Calculated properties

Calculations on the reaction Sc(cyclo[CCHCHCHCH])Cp2* → ScCp2* + cyclo[CCHCHCHCH]* on Al/Sc-terminated Al3Sc(111) with optB88-vdW//rev-vdW-DF2 (remark: the same calculation in rev-vdW-DF2 missed its lab check; the surface itself rearranges) yield an ETS − EIS, with the adsorbed reactant as initial state of 0.73 eV.
With optB88-vdW//rev-vdW-DF2, we obtain for the loss of one Br atom from adsorbed SiBr(CH3)3 to the Mo(110) surface, leaving Si(CH3)3* and Br* (remark: the same calculation in rev-vdW-DF2 missed its lab check) an ETS − EIS, with the adsorbed reactant as initial state of 0.29 eV and an ETS relative to the gas-phase reactant of -0.59 eV.
Calculations on breakdown of CCHCH2CHCCCH2CO already adsorbed on iridium (111) into CH2CCCHCH2CHC* and CO* with rev-vdW-DF2 (remark: this method missed its lab check) yield an ETS − EIS, with the adsorbed reactant as initial state of 0.82 eV.
With RPBE//rev-vdW-DF2, we obtain for surface decomposition of SiBr3Cl* to SiBr2Cl* + Br* on the Si termination of NbSi2(10-12) (remark: the reactant is unbound in this method, so this means little) an ETS − EIS, with the adsorbed reactant as initial state of 0.55 eV.
With rev-vdW-DF2, we obtain for the surface dissociation step CNH* + * → CN* + H* on Hf/N-terminated HfN(100) (remark: this method missed its lab check; the program warned about an electronic state) an ETS − EIS, with the adsorbed reactant as initial state of 0.87 eV.
Calculations on CH3C(O)CHCCH2_ad → CH3CCHCCH2_ad + O_ad on PtSi (011) (Si-terminated, axes b < a < c) with r2SCAN+rVV10//rev-vdW-DF2 (remark: the same calculation in rev-vdW-DF2 missed its lab check) yield an ETS − EIS, with the adsorbed reactant as initial state of 1.42 eV and an ETS relative to the gas-phase reactant of -2.35 eV.
Calculations on splitting of chemisorbed SiHF into adsorbed SiH and a fluorine adatom on Si-terminated MoSi2(112) with the tetragonal structure with r2SCAN+rVV10//rev-vdW-DF2 (remark: the same calculation in rev-vdW-DF2 missed its lab check; the surface itself rearranges) yield an ETS − EIS, with the adsorbed reactant as initial state of 0.56 eV.
With r2SCAN+rVV10//rev-vdW-DF2, we obtain for SiH2OC(CH3)(CHC(CH3)(O))_ad → SiHOC(CH3)(CHC(CH3)(O))_ad + H_ad on RuSi(110) (CsCl prototype, Ru/Si termination) (remark: the same calculation in rev-vdW-DF2 missed its lab check) an ETS − EIS, with the adsorbed reactant as initial state of 0.55 eV.
With optB88-vdW//rev-vdW-DF2, we obtain for the decomposition of adsorbed Al(CH3CH(CH2)CH3)3Cl to adsorbed Al(CH3CH(CH2)CH3)2Cl and adsorbed CH3CH(CH2)CH3 on IrAl(110) terminated by both Al and Ir (remark: the same calculation in rev-vdW-DF2 missed its lab check; a bond is so stretched that an adsorbate may be little more than its pieces; the path may not begin at the reactant's pose; DFT didn't follow the whole path) an ETS − EIS, with the adsorbed reactant as initial state of 0.16 eV.
Calculations on cyclo[C(CH2CH2)CHCHCHCH]_ads → cyclo[C(CHCH2)CHCHCHCH]_ads + H_ads at the ruthenium (10-11) surface with RPBE//rev-vdW-DF2 yield an ETS − EIS, with the adsorbed reactant as initial state of 0.27 eV.
With rev-vdW-DF2, we obtain for the reaction Ta((CH3)3CN)(N(CH3)2)3(NH)* → Ta((CH3)3CN)(HN(CH3)2)(N(CH3)2)2N* on N-terminated ε-TaN(10-11) (remark: this method missed its lab check) an ETS − EIS, with the adsorbed reactant as initial state of 1.18 eV.
With rev-vdW-DF2, we obtain for cyclo[CH(CH2CH3)CH2CH2CH2CH2]_ads → cyclo[C(CH2CH3)CH2CH2CH2CH2]_ads + H_ads at the nickel (111) surface (remark: this method missed its lab check) an ETS − EIS, with the adsorbed reactant as initial state of 1.01 eV and an ETS relative to the gas-phase reactant of 0.27 eV.
With RPBE//rev-vdW-DF2, we obtain for the reaction Ni(tmeda)Cl2* → Ni(tmeda)Cl* + Cl* on Ni-terminated δ-Ni2Si(100) (axes b < a < c) (tmeda: tetramethylethylenediamine) (remark: may be bound too weakly, as this method favours another spin) an ETS − EIS, with the adsorbed reactant as initial state of 0.26 eV and an ETS relative to the gas-phase reactant of -0.62 eV.
Calculations on the reaction CH3CHC* → CH2CHC* + H* on Si-terminated ZrSi2(021) (axes c < a < b) with r2SCAN+rVV10//rev-vdW-DF2 (remark: the same calculation in rev-vdW-DF2 missed its lab check) yield an ETS − EIS, with the adsorbed reactant as initial state of 1.11 eV.
With RPBE//rev-vdW-DF2, we obtain for the reaction cyclo[CH2CH2CHCHCH]* → CpH* + H* on Si-terminated CoSi2(111) an ETS − EIS, with the adsorbed reactant as initial state of 0.66 eV.
Calculations on the surface reaction SiO(ads) → O(ads) + Si(ads) on Al-terminated RuAl(100) with RPBE//rev-vdW-DF2 yield an ETS − EIS, with the adsorbed reactant as initial state of 1.00 eV and an ETS relative to the gas-phase reactant of -1.09 eV.
With r2SCAN+rVV10//rev-vdW-DF2, we obtain for the surface dissociation step SiF2I* + * → SiF2* + I* on Co/Si-terminated CoSi(100) (remark: the same calculation in rev-vdW-DF2 missed its lab check; the slab's lower magnetic state isn't used) an ETS − EIS, with the adsorbed reactant as initial state of 0.22 eV.
With r2SCAN+rVV10//rev-vdW-DF2, we obtain for breakdown of CNH2 already adsorbed on copper (111) into NH2* and adsorbed C (remark: the same calculation in rev-vdW-DF2 missed its lab check) an ETS − EIS, with the adsorbed reactant as initial state of 2.33 eV.
Calculations on the formation of adsorbed 1,5-cyclooctadiene and O* from cyclo[CH(O)CH2CH2CHCHCH2CH2CH]* on Rh(111) (cod: 1,5-cyclooctadiene) with r2SCAN+rVV10//rev-vdW-DF2 (remark: the same calculation in rev-vdW-DF2 missed its lab check; the slab's lower magnetic state isn't used) yield an ETS − EIS, with the adsorbed reactant as initial state of 0.85 eV.
With r2SCAN+rVV10//rev-vdW-DF2, we obtain for the surface reaction Co(CH3N(CH3)CH2CHN(CH3)CH3)_ads → Co_ads + CH3N(CH3)CH2CHN(CH3)CH3_ads on Co(0001) (remark: the same calculation in rev-vdW-DF2 missed its lab check) an ETS − EIS, with the adsorbed reactant as initial state of 0.97 eV.
Calculations on the surface dissociation step SiHCl* + * → SiH* + Cl* on Ni/Si-terminated NiSi(111) with optB88-vdW//rev-vdW-DF2 (remark: the same calculation in rev-vdW-DF2 missed its lab check) yield an ETS − EIS, with the adsorbed reactant as initial state of 0.36 eV.
With r2SCAN+rVV10//rev-vdW-DF2, we obtain for splitting of chemisorbed CH2CH into adsorbed CH2C and a hydrogen adatom on Si-terminated WSi2(112) with the tetragonal structure (remark: the same calculation in rev-vdW-DF2 missed its lab check; the barrier may be too low, as DFT didn't follow the whole path) an ETS − EIS, with the adsorbed reactant as initial state of 1.08 eV.
Calculations on scission of surface-bound CH2OH into surface-bound CH2 and OH on the N/Ti termination of TiN(100) with optB88-vdW//rev-vdW-DF2 (remark: the same calculation in rev-vdW-DF2 missed its lab check) yield an ETS − EIS, with the adsorbed reactant as initial state of 0.71 eV.
With RPBE//rev-vdW-DF2, we obtain for the reaction SiOC(CH3)(CHC(CH3)(O))* → acac* + Si* on Si-terminated IrSi(011) (axes b < a < c) (acac: acetylacetonate) an ETS − EIS, with the adsorbed reactant as initial state of 0.58 eV.